Calculated properties

Within AM05, Hf2Zr2RuRh3 (space group Cm) is found to have a mean density of states in a window of roughly ±0.4 eV centred on EF of 0.497 states/eV per atom.